{"formula": "CsIn4As3Se2", "sg": "P-4m2", "xc": "DFT-r2SCAN", "electronic dielectric permittivity εel (r2SCAN meta-GGA)": 8.49}
{"formula": "HgAgLaCaO4", "sg": "P2/m, monoclinic", "xc": "DFT-r2SCAN", "electronic dielectric permittivity εel (r2SCAN meta-GGA)": 4.28}
{"formula": "HfLi2O3", "sg": "C2/c, monoclinic", "xc": "DFT-r2SCAN", "electronic dielectric permittivity εel (r2SCAN meta-GGA)": 3.72}
{"formula": "MgCdTe2", "sg": "Cmmm", "xc": "DFT-r2SCAN", "electronic dielectric permittivity εel (r2SCAN meta-GGA)": 5.72}
{"formula": "LiCa2Mg2AlN4", "sg": "C2/m", "xc": "DFT-r2SCAN", "electronic dielectric permittivity εel (r2SCAN meta-GGA)": 5.05}
{"formula": "MgIn10Se8S8", "sg": "R-3m", "xc": "DFT-r2SCAN", "electronic dielectric permittivity εel (r2SCAN meta-GGA)": 7.85}
{"formula": "Tl2TeO3", "sg": "Pban, orthorhombic", "xc": "DFT-r2SCAN", "electronic dielectric permittivity εel (r2SCAN meta-GGA)": 4.74}
{"formula": "MoW3Pt2Zn2S16", "sg": "Cmm2, orthorhombic", "xc": "DFT-r2SCAN", "electronic dielectric permittivity εel (r2SCAN meta-GGA)": 5.03}
{"formula": "AlCuSe2", "sg": "Pmc21, orthorhombic", "xc": "DFT-r2SCAN", "electronic dielectric permittivity εel (r2SCAN meta-GGA)": 6.84, "experiment": "AlCuSe2 (chalcopyrite, I-42d): electronic permittivity 6.3 (from refractive index squared)"}
{"formula": "RbK2Tl2In2I7", "sg": "I4/mmm", "xc": "DFT-r2SCAN", "electronic dielectric permittivity εel (r2SCAN meta-GGA)": 4.35}
{"formula": "Sc3Ge6SbTe12", "sg": "P-1, triclinic", "xc": "DFT-r2SCAN", "electronic dielectric permittivity εel (r2SCAN meta-GGA)": 19.42}
{"formula": "alpha-AlNaO2", "xc": "DFT-r2SCAN", "electronic dielectric permittivity εel (r2SCAN meta-GGA)": 2.78}
{"formula": "Ca6Dy4As6S3", "sg": "C2/m", "xc": "DFT-r2SCAN", "electronic dielectric permittivity εel (r2SCAN meta-GGA)": 9.06}
{"formula": "AlGaTe2", "sg": "R3m, rhombohedral", "xc": "DFT-r2SCAN", "electronic dielectric permittivity εel (r2SCAN meta-GGA)": 7.81}
{"formula": "NaSr6O6F", "sg": "R-3", "xc": "DFT-r2SCAN", "electronic dielectric permittivity εel (r2SCAN meta-GGA)": 3.27}
{"formula": "AlSr3LiSb2Se2", "sg": "P21/c, monoclinic", "xc": "DFT-r2SCAN", "electronic dielectric permittivity εel (r2SCAN meta-GGA)": 6.75}
{"formula": "LaAgOS", "sg": "P4/nmm", "xc": "DFT-r2SCAN", "electronic dielectric permittivity εel (r2SCAN meta-GGA)": 6.30}
{"formula": "BeMg3S4", "sg": "Pmn21, orthorhombic", "xc": "DFT-r2SCAN", "electronic dielectric permittivity εel (r2SCAN meta-GGA)": 4.05}
{"formula": "BeHgSe2", "sg": "I-42d, tetragonal", "xc": "DFT-r2SCAN", "electronic dielectric permittivity εel (r2SCAN meta-GGA)": 7.86}
{"formula": "BeSiAs2", "sg": "Pmc21, orthorhombic", "xc": "DFT-r2SCAN", "electronic dielectric permittivity εel (r2SCAN meta-GGA)": 9.61}
{"formula": "LiSrCaMg2AlN4", "sg": "P21/m", "xc": "DFT-r2SCAN", "electronic dielectric permittivity εel (r2SCAN meta-GGA)": 5.07}
{"formula": "CdPb3S4", "sg": "C2/m, monoclinic", "xc": "DFT-r2SCAN", "electronic dielectric permittivity εel (r2SCAN meta-GGA)": 12.04}
{"formula": "Li3Cu(C6H4O3N)4·4H2O", "sg": "P1, triclinic", "xc": "DFT-r2SCAN", "electronic dielectric permittivity εel (r2SCAN meta-GGA)": 2.99}
{"formula": "Hg2SnSiP4", "sg": "I-4", "xc": "DFT-r2SCAN", "electronic dielectric permittivity εel (r2SCAN meta-GGA)": 13.20}